DFT results

Q: What does harmonic transition-state theory on rev-vdW-DF2 give for oxygen loss from adsorbed HCHO (HCHO* → CH₂* + O*) on the Rh(111) slab carrying 1.9 preadsorbed C5H4Me groups per nm² (simulation cell of 1.57 nm² in the surface plane) (remark: this method missed its lab check on clean surfaces' barriers; any barrier to entering the layer is left out)?
A: The common logarithm of the reaction probability per surface collision from the gas phase at 300 °C, layer blocking not included is -3.8.

Task: estimate the harmonic transition-state theory on rev-vdW-DF2 result for *MoO₂I₂ → *MoOI₂ + *O on CH₃*-precovered Mo(321), 7.2 CH₃* nm⁻² (simulation cell of 1.11 nm² in the surface plane) (remark: this method missed its lab check on clean surfaces' barriers; the saddle has no imaginary mode on a rigid slab; the layer rearranges into a higher form than its reference, and a lower one may exist; the search may have missed a lower arrangement of the layer; may be too fast, as any rise to the separated fragments isn't counted).
Answer: common logarithm of the reaction probability per surface collision from the gas phase at 300 °C, layer blocking not included 0.0

Task: estimate the harmonic transition-state theory on rev-vdW-DF2 result for the reaction Ir(C2H4)2(Cp)* → Ir(cyclo[CCHCHCHCH])(C2H4)2* + H* on Ir(211) precovered with 7.7 CO per nm² (simulation cell of 1.82 nm² in the surface plane) (remark: this method missed its lab check on clean surfaces' barriers; the barrier may be far too high, as the top wasn't joined to the reactant; any barrier to entering the layer is left out; no saddle, as the path falls straight to the products; may be too fast, as any rise to the separated fragments isn't counted).
Answer: common logarithm of the reaction probability per surface collision from the gas phase at 300 °C, layer blocking not included -1.9

Q: What does harmonic transition-state theory on r2SCAN+rVV10//rev-vdW-DF2 give for hydrogen transfer to the surface (Si₃H₈* → SiH₃SiHSiH₃* + H*) on Si-terminated C54-TiSi₂(111) with an initial Br adatom density of 8.8 nm⁻² (simulation cell of 1.36 nm² in the surface plane) (remark: the same calculation in rev-vdW-DF2 missed its lab check on clean surfaces' barriers; the layer has a lower arrangement that the search missed; the surface itself rearranges; counts from the reactant's rearranged layer; the top may be too high, as its layer is in a higher form than the reactant's; the search may have missed a lower arrangement of the layer; may include a further rebuilding of the surface; the layer is metastable)?
A: The common logarithm of the reaction probability per surface collision from the gas phase at 300 °C, layer blocking not included is -21.4.

Task: estimate the harmonic transition-state theory on RPBE//rev-vdW-DF2 result for the elementary step HCOOH* → CHOH* + O* on the Ru(10-15) surface precovered by 1.2 chd nm⁻² (1.69 nm² cell, chd: 1,3-cyclohexadiene) (remark: any barrier to entering the layer is left out).
Answer: common logarithm of the reaction probability per surface collision from the gas phase at 300 °C, layer blocking not included -7.7

Q: What does harmonic transition-state theory on optB88-vdW//rev-vdW-DF2 give for Si₃H₈* dissociation to SiH₃SiH₂* and SiH₃* on the Si-terminated TaSi₂(10-12) surface at a precoverage of 15.7 F nm⁻² (simulation cell of 1.53 nm² in the surface plane) (remark: the same calculation in rev-vdW-DF2 missed its lab check on clean surfaces' barriers; the layer has a lower arrangement that the search missed; the surface itself rearranges; counts from the reactant's rearranged layer; the search may have missed a lower arrangement of the layer; may include a further rebuilding of the surface; no saddle, and the path may rise further)?
A: The common logarithm of the reaction probability per surface collision from the gas phase at 300 °C, layer blocking not included is -20.0.